First-principles data

amorphous phase of InGaZnO4 (270 K/ps quench), O atom (bonded to 2 In and 2 Zn; 3.86 Å from the defect) at an O vacancy (charge +2; the missing O was bonded to 1 In, 1 Ga and 2 Zn; nearest metals In at 2.2 Å, Ga at 2.4 Å, Zn at 2.4 Å, Zn at 2.5 Å and In at 3.6 Å) by r2SCAN (remark: not checked against measurements; a learned potential made the glass; without the cell's charged background, about 0.2 eV higher per unit of positive charge; with the core hole its sign may differ) -> initial-state O 1s core-level binding energy shift relative to the O average in the defect-free film 0.01 eV, initial-state O 1s core-level shift (CLS) from the same atom's binding energy in the pristine structure -0.14 eV
P42/nmc-phase ZrO2 whose cation sites are 6.25% Cr and whose O sites are 1.56% vacant, the vacancies compensating the dopant, relaxed lattice parameters and positions (zero stress), one Zr30Cr2O63 SQS, no configurational averaging by r2SCAN+rVV10 -> effective CN of Cr 5.4, mean bond distance of Cr to its bonded neighbours 1.982 Å, effective CN of Zr 6.5, mean bond distance of Zr to its bonded neighbours 2.146 Å, effective CN of O 3.2, mean bond distance of O to its bonded neighbours 2.133 Å
α-Al2O3, C_Al-O_i pair, charge state 0, total spin 1/2, approximate point group C1 by HSE06 (remark: this charge is never the stable one) -> net spin magnetization summed over all Al sites -0.01 electrons, net spin magnetization summed over all C sites 0.05 electrons, net spin magnetization summed over all O sites 0.96 electrons
HfO2 (T phase, P42/nmc symmetry), lattice-matched to the polar phase's (101) plane under -1% biaxial strain, in its own preferred orientation by energy by r2SCAN (remark: the same calculation in r2SCAN+rVV10 missed its lab check; functionals disagree widely) -> one third of the trace of the static dielectric tensor at fixed strain 78.0, strain-clamped static relative permittivity normal to the film, c axis at about 45° to the normal 73.8, lowest principal clamped static permittivity ε^S 16.5, ε2^S (static, ε1^S ≤ ε2^S ≤ ε3^S, principal values) 95.9, highest principal static k value at fixed strain 121.6
gas-phase ion-pair formation e⁻ + HfCl3(NEtMe) → HfCl2(NEtMe)⁺ (rearranged) + Cl⁻ + e⁻ by ωB97M-V//ωB97X-D3(BJ) (remark: not checked against measurements) -> thermodynamic threshold energy at 0 K 8.17 eV
ZnO (P63mc) with Hf on 1.39% of the Zn sites (5.9×10²⁰ cm⁻³), periodic array of neutral dopants, at the undoped r2SCAN lattice, no spin-orbit coupling by TASK on r2SCAN geometries (remark: not checked against measurements) -> Fermi level relative to the conduction band minimum 1.142 eV
amorphous multicomponent oxide with In, Ga and Zn cations in a mole ratio of 2:2:1, O atom (bonded to 3 Ga at 1.86 to 1.89 Å), non-defective cell, melt-quench realization 4 by r2SCAN with semicore states (remark: such values missed their lab check; a learned potential made the glass) -> electric quadrupole coupling constant C_Q of the O-17 nucleus 4.12 MHz
gas-phase dissociation BeMe2⁺ → BeMe⁺ + CH3 by ωB97M-V//ωB97X-D3(BJ) (remark: not checked against measurements) -> ΔE_diss(0 K) 1.79 eV
polar orthorhombic (Pca21) Hf0.5Zr0.5O2 with Sc on 6.25% of the cation sites and W on 3.12% of the cation sites, stress-free, one quasi-random Zr15Hf14Sc2WO64 cell by HSE06 (remark: not checked against measurements) -> VRH bulk modulus 199 GPa, Hill shear modulus, GH 109 GPa
regular Hf-O bond near the a-HfO2/a-In3GaZn2O8 interface, 1.7 Å into the amorphous HfO2 from interface 2, total charge 0, reaction: Hf-O + H2 → Hf-H + H-O by RPBE (remark: one path at one site in one model; not checked against measurements) -> initial-state energy on the reaction path, measured from the bare neutral site and isolated H2 1.41 eV, transition-state energy relative to the isolated neutral site and gas-phase H2 2.44 eV, EFS − E(site⁰) − E(H2, gas) 1.98 eV
4H-SiC(0001) surface with one OH bonded to each topmost Si atom, O atom (bonded to O of the surface; accepting 2 H bonds from O) of adsorbed atomic O, coverage 1.02 × 10¹⁴ cm⁻² by HSE06 ΔSCF on r2SCAN+rVV10 geometries (remark: not checked against measurements; an idealized termination; at best metastable, as a reacted form is lower; less sure, as electrons probably drifted into a level that the hole pulls down) -> O 1s binding energy shift relative to O bonded to 2 H in gas-phase H2O -3.34 eV
Au in Fm-3m, No. 225, under (110)[001] shear, all other stress components relaxed by RPBE -> true shear stress τ at γ = 1.4% 0.29 GPa, true shear stress τ at γ = 3.5% 0.73 GPa, true shear stress τ at γ = 7% 1.33 GPa
non-crystalline In2O3, without defects by r2SCAN (remark: such values missed their lab check, which had only other elements; a learned potential made the glass) -> ensemble average of the mean ¹¹⁵In C_Q magnitude over 4 quenched structures 196 MHz, lowest per-sample mean magnitude of the ¹¹⁵In nuclear quadrupole coupling constant C_Q across 4 quenched samples 190 MHz, maximum over 4 quenched structures of the average absolute quadrupolar coupling C_Q for ¹¹⁵In 199 MHz, scatter (1σ) of the mean size of the quadrupole coupling C_Q of ¹¹⁵In (over 4 quenched samples) 4 MHz
4H hexagonal CaHfO3, stress-free by r2SCAN+rVV10 (remark: not checked against measurements; the 4H hexagonal cell's phonons weren't tested) -> energy with the perovskite phase taken as zero 635.7 meV per formula unit
gaseous TiCp2, name: bis(cyclopentadienyl)titanium by binary-encounter-Bethe (BEB) theory on Hartree-Fock orbitals with an ωB97M-V threshold (remark: not checked against measurements; Hartree-Fock's electronic state may differ from DFT's) -> peak electron-impact TICS 27.5 Å², electron energy at the ionization cross section maximum 70 eV
Ga-doped wurtzite Al0.67Sc0.33N with Ga on 33.3% of cation sites, zero pressure, single Sc16Al16Ga16N48 SQS realization, uniform (no nucleation or domain walls) switching through the layered hexagonal structure by r2SCAN (remark: the same calculation in r2SCAN+rVV10 missed its lab check; real films switch at far lower fields) -> intrinsic Ec from the steepest slope of the path (forward) 17.8 MV/cm, Ec,int from the path's maximum slope, backward direction 18.2 MV/cm
Si3N4 in P63/m, No. 176, β-Si3N4 type, pure shear stress on the (01-10) plane in the [2-1-10] direction by PBEsol (remark: the same calculation in r2SCAN missed its lab check) -> ideal shear strength (ISS) taken as the first peak in true stress 17.4 GPa
gas-phase reaction e + SbHF → SbH + F⁺ + 2e by r2SCAN-D4//ωB97X-D3(BJ) (remark: not checked against measurements) -> thermodynamic threshold energy at 0 K 21.73 eV
clean Mo(110), O atom (bonded to Ru) of intact adsorbed RuO4, coverage 0.89 × 10¹⁴ cm⁻² by RPBE ΔSCF on r2SCAN+rVV10 geometries (remark: its lab check passed, but had no case like this; partly dissociated, with a bond stretched by over 18%; at best metastable, as a reacted form is lower; a charge-transfer final state, so the main line may lie higher) -> EB(O 1s) (EF = 0, calibrated to one experimental line) 530.03 eV
In-Zn-O in the amorphous phase (In:Zn at. ratio 1:3), Zn atom (neighbours O at 1.91, 1.97, 2.04 and 2.41 Å; H at 1.81 Å; nearest metal Zn at 2.83 Å; 1.81 Å from the defect) at an O vacancy holding two H (charge +1; as two H on metals; the missing O was bonded to 1 In and 3 Zn; nearest metals In at 1.9 Å, Zn at 2.1 Å, Zn at 2.2 Å, Zn at 2.4 Å and In at 3.3 Å) by LAK on r2SCAN geometries (remark: a learned potential made the glass; the structure isn't a minimum in HSE06; the isotropic part lacks core polarization; this form is never the stable one in HSE06) -> ⁶⁷Zn isotropic hyperfine parameter A_iso -52.9 MHz, smallest-magnitude ⁶⁷Zn A-tensor principal component -41.6 MHz, intermediate-magnitude principal component of the zinc-67 hyperfine interaction -50.4 MHz, principal ⁶⁷Zn HFCC (largest in magnitude) -66.7 MHz
clean Co(0001), Cl atom (bonded to 3 Co of the surface; one of 2 alike) of reacted BCl3 (split into BCl (on Co) and 2 × Cl (on Co)), coverage 1.19 × 10¹⁴ cm⁻² by r2SCAN ΔSCF on r2SCAN+rVV10 geometries (remark: not checked against measurements; other products may be lower) -> Cl 2p3/2 CLS vs. B-bonded Cl in gas-phase BCl3 (WF of the adsorbate-free surface added) -3.21 eV, ΔBE_initial(Cl 2p3/2) vs. Cl bonded to B in BCl3(g), with Φ of the adsorbate-free surface added 0.19 eV, final-state contribution to the Cl 2p3/2 core-level shift relative to Cl bonded to B in gas-phase BCl3, with the work function of the adsorbate-free surface added -3.40 eV
reactant-side complex (gas-phase protolysis, Zn(C2H5)2 + CH3OH → Zn(C2H5)(CH3O) + C2H6), in the singlet electronic state by ωB97X-D3(BJ) -> S_rel (298 K, 1 bar, separated reactants as zero) -149.0 J/(mol K), Hirshfeld partial charge summed over the first reactant's atoms -0.12 e
amorphous SiO2 with 4.1 OH per nm², reaction O-H* + SiH2(NHtBu)2 → O-SiH(NHtBu)2* + H2 (first ligand exchange), 1.45 nm² cell by r2SCAN+rVV10 (remark: not checked against measurements; one patch of a glass that a learned potential made) -> E_ads before reaction (negative = bound) -1.32 eV, E_rxn (non-interacting reactants to non-interacting products) -1.96 eV, reaction energy from separated reactants to separated products at the most favorable site found -2.17 eV, E(adsorbed products before desorption) − E(separated reactants) -2.04 eV, desorption energy of the gaseous byproduct 0.07 eV
Si in Fd-3m, No. 227, ordered Ge-for-Si substitution (1 per 16 Si sites), neutral Si15Ge supercell, space group F-43m, (111)[11-2] shear, all other stress components relaxed by r2SCAN -> Si-Ge bond length (most elongated bond of this type) under a shear strain of 17.5% 2.424 Å, Si-Ge bond length (most elongated bond of this type) under a shear strain of 21% 2.431 Å, Si-Ge bond length (most elongated bond of this type) under a shear strain of 24.5% 2.439 Å, Si-Ge bond length (most elongated bond of this type) under a shear strain of 28% 2.446 Å, Si-Ge bond length (most elongated bond of this type) under a shear strain of 31.5% 2.457 Å, Si-Ge bond length (most elongated bond of this type) under a shear strain of 33.2% 2.462 Å
aqueous equilibrium [Mg(H2O)6]²⁺ + C2H4O7P2⁴⁻ ⇌ [Mg(C2H4O7P2)(H2O)4]²⁻ + 2 H2O, ligand, in any protonation state: 1-hydroxyethane-1,1-diphosphonate by PBE0-D3(BJ)/SMD//B3LYP-D4 with 12 explicit outer waters (remark: the same calculation in ωB97M-V/SMD missed its lab check; the method's mean absolute error on like measurements is 2.2 log units) -> log10 K_assoc at T = 25 °C 12.6
undercoordinated Si atom with three Si neighbours near the interface of a ZrO2/SiO2 stack on Si(001), depth 0.7 Å in the Si, lower (001) face against SiO2, interface 4 by HSE06 (remark: one site in one model) -> net spin moment, q = +1 0.00 μ_B, nearest-neighbor distance of the Si atom, to Si, charge state +1 2.282 Å, IAO partial charge on Si (charge state +1) 0.21 e
gas-phase fragmentation [TaO2H]⁺ (rearranged structure) → [TaO2]⁺ + H by ωB97M-V//ωB97X-D3(BJ) (remark: not checked against measurements) -> ΔE_diss(0 K) 3.82 eV
neutral P atom interacting with a neutral Cu atom in vacuum, spin-polarized (unrestricted), lowest state found by scalar-relativistic r2SCAN -> expectation value of the S² operator with the atoms 0.5 Å apart 0.00, expectation value of the S² operator with the atoms 0.6 Å apart 0.55, expectation value of the S² operator with the atoms 0.7 Å apart 0.00, expectation value of the S² operator with the atoms 0.8 Å apart 2.01, expectation value of the S² operator with the atoms 0.9 Å apart 2.01, expectation value of the S² operator with the atoms 1 Å apart 2.01
gaseous SiH2(CH2tBu), name: dihydrido(neopentyl)silicon by ωB97M-V//ωB97X-D3(BJ) (remark: not checked against measurements) -> adiabatic ionisation potential (AIP) 6.60 eV
InGaZnO4:Zr (R3m, 11.1% substitution on the In site, [Zr] = 1.4×10²¹ cm⁻³), crystal with separate Ga and Zn layers, neutral dopants in a periodic supercell, undoped r2SCAN lattice parameters, without SOC by LAK on r2SCAN geometries (remark: the same calculation in HSE06 missed its lab check) -> theoretical Δ(EC − EV) of the pristine host with the same density n of jellium-compensated electrons 0.017 eV, blue shift of the absorption edge of the undoped host at the same electron concentration in jellium 1.343 eV, Drude effective mass of the pure host with as many conduction electrons on a homogeneous positive background 0.465 m_e, unscreened Drude plasma energy with the dopants replaced by jellium at the same free-electron density 2.01 eV
a-SiBCN (8 at.% H, Si28B24N54C8H10 supercell), one Ar atom, at the diffusion bottleneck of one supercell, ring containing 4 Si, 3 B and 7 N, centred 1.73 Å from the nearest atom of the undistorted network, closest approach Ar···H 2.07 Å by r2SCAN on r2SCAN+rVV10 geometries (remark: not checked against measurements; the glass is a bond-switching model) -> bottleneck energy of the easiest permeation path through the glass, relative to the permeant in vacuum 4.57 eV, ETS − E_min for diffusion (TS: highest point of the easiest path through the glass, min: lowest-energy site) 4.45 eV
Σ59 (7-13)[11-2] symmetric tilt grain boundary in fluorite CoSi2 by r2SCAN (remark: may include another fault beside the boundary; a lower structure may exist) -> largest interstitial site radius, taken to the nearest atomic centre rather than the atom's surface 2.30 Å